formula	symmetry	functional	remark	energy of mixing from NaRhSe2 and NaInSe2 in the R-3m structure [meV/atom]
monoclinic sodium indium rhodium selenide Na2InRhSe4	#10	DFT (LDA)	doubtful: it includes the strain energy of another functional's geometry	16.07